monoclinic ordered AuAlS1.5Te0.5 (No. 5) / MGGAC / calculated smallest direct gap 2.495 eV